With r2SCAN, we obtain for Cu_Al substitutional defect at a 30° Shockley partial with P core in aluminum monophosphide in F-43m (Burgers vector 1/6⟨112⟩, line along ⟨110⟩, glide plane (111), core structure: glide set, with its core atoms paired along the line, one defect per 15.5 Å of line) a distance between Cu and its closest neighboring atom at the core, charge -1 of 2.32 Å, a Löwdin charge on Cu at the dislocation core in charge state -1 of 0.83 e, a Hirshfeld-projected atomic moment of copper at the dislocation core for defect charge -1 of 0.30 μ_B, a distance of the lowest-energy site from the dislocation core centre, charge state -1 of 1.8 Å and a percentage excess in Voronoi volume, in the pristine core, at its preferred site in charge state -1 of 8.7 %.
Calculations on Cu_i at the In-terminated core of the 90° Shockley partial in indium monophosphide in F-43m (Burgers vector 1/6⟨112⟩, line along ⟨110⟩, glide plane (111), core structure: glide set, with the double-period reconstruction, one defect per 16.7 Å of line) with r2SCAN yield a distance between Cu and its closest neighboring atom at the core, charge +1 of 2.28 Å, a Löwdin charge on Cu at the dislocation core in charge state +1 of 0.77 e, a distance of the lowest-energy site from the dislocation core centre, charge state +1 of 1.8 Å and a percentage excess in Voronoi volume, in the pristine core, at its preferred site in charge state +1 of 2.1 %.